At the PBEsol ΔSCF on HSE06 geometries level, an Al atom (bonded to 3 N at 1.87 to 1.93 Å; 1.9 Å from the defect's centre; 3.5 Å into the Al0.25Ga0.75N from the interface at the Ga face (0001) of Al0.25Ga0.75N) at an N vacancy (charge 0; spin moment 1 μB; 4.0 Å into the Al0.25Ga0.75N from the interface at the Ga face (0001) of Al0.25Ga0.75N) in a stack of Al$_{0.25}$Ga$_{0.75}$N(0001)–Al$_2$O$_3$ interface structure (remark: atoms' shifts narrowly missed their lab check; one small model of the interface; the glass has partly ordered; includes a move of the unpaired electrons, which photoemission may not show; the frozen core made Al's shifts 12% off in test molecules) shows a final-state (screening) part of the Al 2p shift (relative to the same atom without the defect) of -0.59 eV.